DFT (PBEsol) gives Cd substituting for V in rutile VO2 (P42/mnm) (1 in 8) a substitutional energy of 4.32 eV.
rev-vdW-DF2 predicts that the (11-20) surface of ordered CdS0.4Se0.6 (R3m) (4.2 Å film) has a CBM depth below vacuum of 3.95 eV.
DFT (PBEsol) gives a Hf-for-vanadium substitution (Hf(V)) in CoVO4 (C2/m) (1 in 6) a net magnetic moment of the simulation cell (spin only) of 0.989 Bohr magnetons and a maximum atom-resolved spin moment of 0.410 Bohr magnetons.
DFT (r2SCAN) gives a neutral missing Cd atom (v(Cd)) (site 6 of 6) in Cd3SSe2 (P3m1) (36-atom cell, from the pure elements) a defect formation enthalpy ΔH_f of 3.84 eV.